{"compound": "Ba2SnNbO6", "space_group": "Fm-3m", "system": "on the lattice of Ba2SnBiO6", "method": "r2SCAN meta-GGA", "DOS near EF (about ±0.2 eV) [states/eV per atom]": 0.177}
{"compound": "HfZrV2Ge2", "space_group": "I4mm", "method": "DFT-LDA", "DOS near EF (about ±0.2 eV) [states/eV per atom]": 0.558}
{"compound": "Sc2NiIn", "space_group": "P4/mmm", "method": "DFT-LDA", "DOS near EF (about ±0.2 eV) [states/eV per atom]": 0.639, "⟨vF⟩ [10⁵ m/s]": 4.386}
{"compound": "PtCuAl6", "space_group": "P4/mmm", "method": "M06-SX", "DOS near EF (about ±0.2 eV) [states/eV per atom]": 0.305}
{"compound": "LiAg2Si", "space_group": "Fm-3m", "system": "lattice fixed to that of LiCu2Si", "method": "r2SCAN+rVV10", "DOS near EF (about ±0.2 eV) [states/eV per atom]": 0.183, "⟨vF⟩ [10⁵ m/s]": 12.99}
{"compound": "TiPt5P", "space_group": "P4/mmm", "system": "+1.5% shear strain between [110] and [001]", "method": "r2SCAN+rVV10", "DOS near EF (about ±0.2 eV) [states/eV per atom]": 0.565, "strain energy [meV per atom]": 0.663, "shear stress [GPa]": 0.935}
{"compound": "WInO4", "space_group": "Cmmm", "system": "+3% biaxial (001) strain at constant perpendicular cell length", "method": "MS-PBEl", "DOS near EF (about ±0.2 eV) [states/eV per atom]": 0.203, "strain energy [meV per atom]": 25.51, "⟨σ∥⟩ (tension positive) [GPa]": 10.77}
{"compound": "MgHfIr2", "space_group": "Fm-3m", "system": "lattice fixed to that of MgTiIr2", "method": "DFT (PBEsol)", "DOS near EF (about ±0.2 eV) [states/eV per atom]": 0.073}